First-principles data

formula  symmetry  case  theory  result
low quartz (silica)  -  pair made of a C dopant on an O site and a C dopant on a Si site (C$_{\mathrm{O}}$–C$_{\mathrm{Si}}$), charge +1, C1 symmetry, local vibrational mode: the highest of 3  r2SCAN meta-GGA  fraction of the mode's kinetic energy on the defect C atom that is closer to its nearest O 0.64; fractional contribution to the mode's kinetic energy from the larger contributor of 2 oxygen atoms 1.28 Å from the defect's carbon 0.18; fractional contribution to the mode's kinetic energy from the smaller contributor of 2 oxygen atoms 1.28 Å from the defect's carbon 0.13; angle of the mode eigenvector to the c axis at the defect carbon atom lying closer to its nearest oxygen neighbour 77 degrees
4H-SiC  P63mc  C on Si's site next to F on C's site, 4H polytype, charge -1, Cs symmetry, local vibrational mode: the only one, mostly of atoms other than the defect's C and F, in a phonon gap  r2SCAN meta-GGA  squared amplitude of the mode's normalized mass-weighted eigenvector on one C atom 1.62 Å from the defect's C 0.25; fractional contribution to the mode's kinetic energy from one C neighbor 1.61 Å from the defect C (top contributor of 2 such neighbors) 0.11; fraction of the mode's kinetic energy on a C atom 1.61 Å from the defect C (smaller fraction of 2 such atoms) 0.10; proportion of the vibrational mode's kinetic energy localised on the carbon of the defect 0.04